| Crystal | Symmetry | System | Method | Result | experimental value |
|---|---|---|---|---|---|
| Na3Nb3MoO12 | R-3 | - | hybrid DFT (HSE06) | calculated electronic band gap 4.79 eV | - |
| cuprite (cuprous oxide) | - | - | hybrid DFT (HSE06) | calculated electronic band gap 1.96 eV | band gap = 2.1 eV (cuprite) |
| NaBeSb | P63/mmc | - | r²SCAN+rVV10 | density ρ 3.74 g cm⁻³; E_hull (compound itself excluded from the hull) 5 meV per atom; cohesive energy per atom 2.89 eV/atom | density = 3.71 g/cm³ (Ni2In type, directly measured density) |
| (221) NaLi5MgTe4 surface | C2/c | against: InP | band alignment (HSE06, as a correction to r²SCAN+rVV10) | HSE06 conduction band offset relative to InP for the most stable surface 2.47 eV; VBO for holes coming from InP (HSE06, most stable face) -0.53 eV; minimum band offset relative to InP (HSE06) -0.53 eV | - |
| TlHfO(AsO4) | P4_1 | - | hybrid DFT (HSE06) | calculated Eg (direct) 5.54 eV; calculated fundamental gap including spin–orbit effects 5.28 eV | - |
| Y2Sc4WN8 | C2/m | - | DFT (r2SCAN) | enthalpy of formation -1.71 eV/atom | - |
| TiB4O2N4 | P-1 | - | DFT (r2SCAN) | magnetization M 0.00 μ_B/atom | - |
| (111) Mg4Rh6PtAs6 surface | Im-3m | - | DFT (r2SCAN) | surface energy σ 1.08 J m-2 | - |
| LaMnTi2O6 | Pmn2_1 | neutral missing O atom, O-rich | DFT (r2SCAN) | formation energy E_f 5.88 eV | - |
| OsRh31Ge16 | Pm | - | DFT (r2SCAN) | shear modulus 64 GPa; modulus of elasticity 174 GPa | - |
| (120) ordered Pd2In0.5Al0.5 surface | Pmn2_1 | - | r²SCAN+rVV10 | E_vac − EF 4.69 eV | - |
| Sr2Pt2Al | Immm | - | DFT (r2SCAN) | density ρ 8.23 g cm⁻³; E_hull (compound itself excluded from the hull) 28 meV per atom; cohesive energy per atom 4.65 eV/atom; electronic DOS g(EF) 0.38 per eV per atom | - |